the reaction Al(CH3)3(g) + 1/3 [CuCl]3(g) → Cu(s) + Al(CH3)2Cl(g) + CH3(g) was studied in ωB97M-V with measured sublimation enthalpies (remark: this method missed its lab check), where its enthalpy of reaction at 298 K equals 0.48 eV.

A Zn atom (bonded to 5 O; 2.94 Å from the defect) at an O vacancy (charge +2; the missing O was bonded to 2 In, 1 Ga and 1 Zn; nearest metals In at 2.4 Å, In at 2.5 Å, Zn at 2.6 Å, Ga at 2.8 Å and Zn at 2.9 Å) in amorphous In-Ga-Zn oxide (In:Ga:Zn = 2:1:3) was studied in r2SCAN (remark: not checked against measurements; a learned potential made the glass; without the cell's charged background, about 0.2 eV higher per unit of positive charge; with the core hole its sign may differ), where its ΔEB(Zn 1s, initial state) with respect to the pristine-film Zn average equals -0.21 eV and its Zn 1s binding energy shift without final-state effects, relative to the same atom in the absence of the defect equals 0.08 eV.

An O atom (neighbours In at 2.10 Å (which has 5 O), Zn at 2.11 Å (4 O), In at 2.17 Å (6 O), In at 2.25 Å (5 O); 2.44 Å from the defect) at an O vacancy holding two H (charge +1; as two H on metals; the missing O was bonded to 2 In and 1 Zn; nearest metals Zn at 1.8 Å, In at 2.1 Å, In at 2.2 Å, In at 3.2 Å and In at 3.4 Å) in non-crystalline In-Zn oxide of metal composition In:Zn = 1:1 was studied in r2SCAN (remark: a learned potential made the glass; the structure isn't a minimum in HSE06; this form is never the stable one in HSE06), where its contact hyperfine parameter for O-17 equals -15.0 MHz, its smallest-magnitude ¹⁷O A-tensor principal component equals -2.6 MHz, its intermediate-magnitude ¹⁷O A-tensor principal component equals -2.7 MHz and its largest-magnitude principal value of the ¹⁷O hyperfine tensor equals -39.7 MHz.

the Σ37 (610)[001] symmetric tilt grain boundary in fcc Rh was studied in RPBE (remark: not checked against measurements), where its work of separation per unit area equals 3.08 J/m2.

An In atom (bonded to 6 O; 2.74 Å from the defect) at interstitial H (charge -1; as a hydroxyl; nearest metals Ga at 2.5 Å, Ga at 2.5 Å, In at 2.5 Å, In at 2.6 Å and In at 2.7 Å) in non-crystalline In-Ga oxide of metal composition In:Ga = 3:1 was studied in LAK on r2SCAN geometries (remark: such values missed their lab check, which had only other elements; a learned potential made the glass; metals trap two of the electrons, and in HSE06 such forms are almost never as stable as charge +1; the sign means little, as η is near 1), where its indium-115 quadrupolar coupling C_Q equals 242 MHz.

Within r2SCAN+rVV10//rev-vdW-DF2, the reaction CHCHO* → HCO* + CH* on Mo(110) (remark: not checked against measurements) is found to have a reaction energy with each species adsorbed separately of -0.68 eV.

Within r2SCAN+rVV10, one CO2 molecule in a-SiOCN (11 at.% H, Si40O40N18C10H14 supercell) (at one cell's bottleneck, in a ring of 11 Si, 1 C, 3 N and 7 O atoms, centred 2.17 Å from the nearest atom of the undisturbed glass, closest contact C to H 2.32 Å, at the transition state) (remark: the glass is a bond-switching model; for the intact gas, which may also react with the glass) is found to have a rigid-host harmonic ω_max of the guest of 2410 cm-1, a harmonic wavenumber ν̃ of the 2nd highest guest mode in a rigid glass matrix of 1350 cm-1, a 3rd largest harmonic wavenumber of the guest species with the host immobilized of 640 cm-1, a 4th highest harmonic frequency of the guest (host atoms fixed) of 620 cm-1, a 5th highest harmonic frequency of the guest (host atoms fixed) of 170 cm-1 and a 6th highest harmonic frequency of the guest (host atoms fixed) of 150 cm-1.

Within optB88-vdW//rev-vdW-DF2, the reaction Pt(CH2)(CH3)2(Cp)* → Pt(CH3)2(Cp)* + CH2* on Si-terminated PtSi(011) (axes b < a < c) (remark: the same calculation in rev-vdW-DF2 missed its lab check) is found to have a reaction barrier measured from the adsorbed reactant of 1.14 eV.

HF on NH2/NH-covered amorphous Si3N4 (4.3 and 4.3 per nm², respectively) (adsorbed without dissociation, 0.86/nm²) was studied in CCSD(T)-corrected RPA+rSE//r2SCAN+rVV10 (remark: not checked against measurements; one small patch, and a learned potential made the glass; the surface is metastable, as it has a lower form), where its ΔE_ads (negative means binding) equals -0.83 eV.

Within r2SCAN, an O atom (bonded to 1 In, 2 Ga and 1 Zn; 3.81 Å from the defect) at interstitial H (charge +1; as a hydroxyl; nearest metals Ga at 2.5 Å, Ga at 2.5 Å, In at 2.6 Å, Ga at 2.7 Å and In at 3.1 Å) in In-Ga-Zn oxide (amorphous, 2:2:1 metal atomic ratio) (remark: such values missed their lab check; a learned potential made the glass) is found to have an oxygen-17 quadrupolar coupling C_Q of 3.56 MHz and an asymmetry parameter η of the electric field gradient tensor of 0.65.

Within RPBE-D3(0) on r2SCAN+rVV10 geometries, a single N2 molecule on pristine unsupported hexagonal BL SiO2 (remark: r2SCAN+rVV10 missed its lab check on the few such cases measured; partly strain, at r2SCAN+rVV10's lattice constant) is found to have an energy of the penetration transition state with respect to the free gas of 0.94 eV, a penetration barrier relative to the physisorption minimum of 1.06 eV and a ΔE‡ (in-pore well → highest point of the path through) of 0.73 eV.

Within harmonic transition-state theory on rev-vdW-DF2, the reaction C6H6* → cyclo[CCHCHCHCHCH]* + H* on N/Ti-terminated TiN(100) (remark: this method missed its lab check on barriers) is found to have a log10 of the forward rate coefficient in s⁻¹ at 200 °C of -2.5, a log10 of the forward rate coefficient in s⁻¹ at 300 °C of 0.1, a log10 of the forward rate coefficient in s⁻¹ at 400 °C of 1.9, a log₁₀(k_−1/s⁻¹), reverse step, per site with θ = 1 for each reacting adsorbate, T = 300 °C of 8.8 and a log10 of the fraction of gas-phase collisions with the surface that lead to reaction at 300 °C of -10.1.

Within rev-vdW-DF2, SiHI2(ads) → SiHI(ads) + I(ads) on Si-terminated TaSi2(10-12) (remark: not checked against measurements; the surface itself rearranges) is found to have a reaction energy with each species adsorbed separately of -0.81 eV.

Within RPBE on rescaled r2SCAN geometries, a free-standing (100) nanofilm (thickness 0.66 nm) of CoSi (cobalt monosilicide) (space group #198) (12-atomic-layer slab, both sides Co/Si-terminated and cleaved 0.87 Å above the next Co/Si plane, top side covered by an ordered H overlayer (5.2 atoms nm⁻²), at 300 K, current parallel to the more conductive in-plane <100> axis) (remark: not checked against measurements; for the clean film: functionals differ widely on its moments; for the clean film: very sensitive to the Fermi level) is found to have a ballistic conductance relative to the clean film along the same crystal direction of 1.22.

interstitial H in amorphous In-Ga-Zn-O with an In:Ga:Zn atomic ratio of 1:4:1 (structure 8, 174 atoms per cell, EF = EC, μ = ½E(H2)) was studied in HSE06 (remark: a learned potential made the glass; the activation energy is too high, to judge by measurements), where its formation plus migration energy for long-range diffusion, from the lowest-energy site, charge state +1 equals 0.90 eV.

Within r2SCAN + SOC, Cu3Au-type VIr3 (r2SCAN lattice parameters and atomic positions) is found to have a ballistic-limit conductance per cross-sectional area, current crossing the (001) plane of 0.690 ×10¹⁵ S/m², a ballistic-limit conductance per cross-sectional area, current crossing the (110) plane of 0.664 ×10¹⁵ S/m² and a ballistic-limit conductance per cross-sectional area, current crossing the (111) plane of 0.680 ×10¹⁵ S/m².

the dissociation of adsorbed MoO2Cl2 into adsorbed MoOCl2 and O on Mo/Si-terminated tetragonal MoSi2(110) was studied in rev-vdW-DF2 (remark: this method missed its lab check; it probably has a faster way to split), where its reaction barrier measured from the adsorbed reactant equals 0.36 eV and its transition-state energy relative to the gas-phase reactant equals -3.35 eV.

CH2CHCH2* dissociation to CH2CCH2* + H* on Si-terminated RhSi(011), a MnP-type structure indexed with b < a < c was studied in optB88-vdW//rev-vdW-DF2 (remark: the same calculation in rev-vdW-DF2 missed its lab check), where its reaction barrier measured from the adsorbed reactant equals 1.40 eV.

Within LAK on r2SCAN geometries, an O atom (bonded to 3 In; 2.91 Å from the defect) at an O vacancy holding one H (charge +1; as H on metal; the missing O was bonded to 2 In, 1 Ga and 1 Zn; nearest metals In at 2.0 Å, In at 2.2 Å, Zn at 2.5 Å, Ga at 2.8 Å and Zn at 3.6 Å) in In-Ga-Zn oxide (amorphous, 5:1:3 metal atomic ratio) (remark: such values missed their lab check; a learned potential made the glass; the structure isn't a minimum in HSE06) is found to have an oxygen-17 quadrupolar coupling C_Q of 4.53 MHz.

gaseous nPrSH (name: 1-propanethiol) was studied in ωB97X-D3(BJ), where its Hirshfeld group charge of CH3 equals 0.00 e, its Hirshfeld charge on each CH2 group equals 0.00 e and its Hirshfeld group charge of SH equals -0.01 e.

gaseous HfF4 (name: hafnium tetrafluoride) was studied in binary-encounter-Bethe (BEB) theory on Hartree-Fock orbitals with an ωB97M-V threshold (remark: not checked against measurements; its ionization threshold is unsure; Hartree-Fock's electronic state may differ from DFT's), where its Maxwell-averaged electron ionisation rate coefficient ⟨σv⟩ at Te = 2 eV equals 1.1e-17 m³/s, its Maxwell-averaged electron ionisation rate coefficient ⟨σv⟩ at Te = 3 eV equals 2.3e-16 m³/s, its Maxwell-averaged electron ionisation rate coefficient ⟨σv⟩ at Te = 5 eV equals 3e-15 m³/s and its Maxwell-averaged electron ionisation rate coefficient ⟨σv⟩ at Te = 10 eV equals 2.6e-14 m³/s.

N on the O site in wurtzite beryllium oxide (space group #186) was studied in HSE06 (remark: a charge may not be stable; the carriers may be the host's own; the host's gap may be too narrow; not checked against measurements), where its trap level Et − Ev (4+/3+) equals 0.21 eV and its trap depth Ec − Et (4+/3+) equals 9.35 eV.

Within r2SCAN+rVV10, the reaction [C6H5S]* + HfCl4 → Cl* + [C6H5S]HfCl3 at a full inhibitor layer of benzenethiol (bound by PhSH + OH* → C6H5S* + H2O; 4.2 per nm²) on amorphous HfO2 surface with an OH density of 6.7 nm⁻² (A = 1.19 nm² per cell) (remark: not checked against measurements; one patch of a glass that a learned potential made; other bonds change too) is found to have a ΔE‡ relative to the separated reactants of 0.11 eV, an energy barrier with respect to the adsorbed state of 0.69 eV and an overall reaction energy, separated reactants to separated products of 0.17 eV.

An O atom (bonded to 1 In and 2 Ga; 2.28 Å from the defect) at interstitial H (charge -1; as H on metal; nearest metals Ga at 1.7 Å, Ga at 1.8 Å, Ga at 2.5 Å, In at 2.8 Å and Ga at 3.2 Å) in a-InGaZnO4 (cooling rate 270 K/ps) was studied in HSE06 on r2SCAN geometries (remark: such values missed their lab check; a learned potential made the glass; usually not the lowest form at this charge; includes a lasting rearrangement of the glass), where its oxygen-17 quadrupolar coupling C_Q equals 5.61 MHz.